DFT results

| Compound | Space group | Case | Method | Conduction band minimum below the vacuum level [eV] |
|---|---|---|---|---|
| CoPSe | P2₁3, No. 198 | (001) slab, 11.0 Å film | r²SCAN+rVV10 | 4.9 |
| MgSnN2 | I-42d | (110) surface, 6.8 Å film | HSE06 | 3.9 |
| Sc₂Te₃ | R3̄c, No. 167 | (0001) slab, 13.2 Å film | optPBE-vdW | 5.1 |
| FrNa₂AsS₄ | I4̄2m, No. 121 | (100) slab, 14.4 Å film | HISS | 3.0 |
| In3Ga2As2Sb3 | R3m | (11-20) surface, 6.6 Å film | r2SCAN | 4.4 |
| AgGeSiP₃ | Cm, No. 8 | (010) slab, 7.5 Å film | PBEsol+D3(BJ) | 5.0 |
| Sn2GeSi | Ama2 | (100) surface, 8.5 Å film, hydrogen-capped | PBEsol | 3.7 |
| AgCd₂GaSe₄ | Cm, No. 8 | (010) slab, 10.4 Å film | HSE06 | 4.2 |